First-principles data

## fluorite CeO2, molybdenum substitutional on cerium
hybrid DFT (HSE06) results
remark: a further charge may be stable
highest stable charge: 2 e
lowest stable charge: 0.00 e

## alpha-GeSe [Pnma], Sn on Se's site
r2SCAN+rVV10 with HSE06 band edges results
remark: a further charge may be stable
highest stable charge: 0.00 e
lowest stable charge: -2 e

## AlIn3As4 [P-43m], phosphorus substitutional on aluminum, an ordered alloy
r2SCAN+rVV10 with HSE06 band edges results
highest stable charge: 2 e
lowest stable charge: 0.00 e

## diamond-cubic Ge [Fd-3m], P on Ge's site
r2SCAN with HSE06 band edges results
remark: this method missed its lab check
highest stable charge: 1 e
lowest stable charge: 0.00 e

## molybdenite (MoS2) [P63/mmc], silver in an interstitial position
hybrid DFT (HSE06) results
remark: a lower state may be missing; this method missed its lab check
highest stable charge: 1 e
lowest stable charge: 0.00 e

## α-TeO2, tantalum substitutional on tellurium
DD-RSH-CAM results
remark: this method missed its lab check
highest stable charge: 1 e
lowest stable charge: -1 e

## 2H-WSe2, nitrogen substitutional on selenium
r2SCAN+rVV10 with HSE06 band edges results
remark: this method missed its lab check
highest stable charge: 0.00 e
lowest stable charge: -1 e

## Si2CN4 [Aea2], oxygen in an interstitial position
r2SCAN with HSE06 band edges results
remark: a lower state may be missing; a further charge may be stable
highest stable charge: 0.00 e
lowest stable charge: -2 e